ZnH(OH) (P21) by r2SCAN+rVV10 → magnetization M 0.00 μB/atom
Ba6Sb(BO3)3 (I4/mcm) by HSE06 hybrid DFT → ΔEf -2.64 eV/atom
Na3Ba4CuTe4F4 (P-42m) by r2SCAN+rVV10 → bulk modulus 39 GPa
MgZn2F6 (P42/mnm) by DFT (PBEsol) → ΔEf -2.71 eV/atom
GaTi4O3 (P-3m1) by r2SCAN meta-GGA → volume 13.0 Å³/atom
Mo2Zn3Ge (P4132) by r2SCAN meta-GGA → D_calc 9.13 g/cm³, energy relative to competing phases 198 meV atom⁻¹, crystal binding energy relative to isolated atoms 3.16 eV/atom, DOS at the Fermi level 0.55 per eV per atom
Pr7AuV4O16(AsO4)4 (I-42m) by r2SCAN meta-GGA → D_calc 5.31 g/cm³, energy relative to competing phases 48 meV atom⁻¹
MgRhCuSn (F-43m) by r2SCAN meta-GGA → ΔEf -0.32 eV/atom
Ta3AlN (Cmcm), (131) surface by r2SCAN meta-GGA → E_surf 2.26 J/m2
KZrO2 (R-3m) by r2SCAN meta-GGA → bulk modulus 113 GPa
MgCd2GeTe4 (I-4) by r2SCAN meta-GGA → volume 35.7 Å³/atom
Hf3PdSb7 (Pnma) by r2SCAN meta-GGA → D_calc 9.73 g/cm³, energy relative to competing phases 5 meV atom⁻¹, crystal binding energy relative to isolated atoms 4.20 eV/atom, DOS at the Fermi level 0.29 per eV per atom